First-principles data

Vacancy-assisted diffusion of substitutional Be on In sites in In$_{2}$O$_{3}$ (indium sesquioxide) (bixbyite, 4- charge state) was studied in HSE06 (remark: The guest and the vacancy have formal charges of one sign, so they may repel, and be kept together only by the definition; this method missed its lab check), where its migration energy for three-dimensional diffusion equals 1.93 eV.